Within DFT-PBE, a (101̄0)-oriented anti-CdI2-type tantalum hemicarbide surface (8.1 Å thin film) is found to have a vacuum work function of 3.71 eV.

Within DFT-PBEsol, a thin (110)-oriented layer of LaAu (~10 Å thick, outermost La replaced by Y) is found to have a vacuum work function of 3.32 eV.

Within DFT-PBEsol, a (100)-oriented SrCu₂Sb₂ surface [P4/nmm, no. 129] (4.5 Å thin film) is found to have a vacuum work function of 3.89 eV.

Within DFT-PBE, a (110)-oriented AuInSn₂ surface [P4/mmm, no. 123] (9.7 Å thin film) is found to have a vacuum work function of 4.19 eV.

Within r²SCAN+rVV10, a sheet of NbW2S6 [Cm] (2 layers) is found to have a vacuum work function of 5.98 eV.

A two-dimensional structure of ScGeBiTe₄ [R3m, no. 160] (layer count 2) was studied in rev-vdW-DF2 (remark: doubtful), where its vacuum work function equals 5.96 eV.

a (010)-oriented Ti₃MoN₂ surface [Imm2, no. 44] (8.3 Å thin film) was studied in optB86b-vdW, where its vacuum work function equals 3.79 eV.

a (010)-oriented In₂GaPSb₂ surface [Imm2, no. 44] (13.3 Å thin film) was studied in PBE+D3(BJ), where its vacuum work function equals 4.32 eV.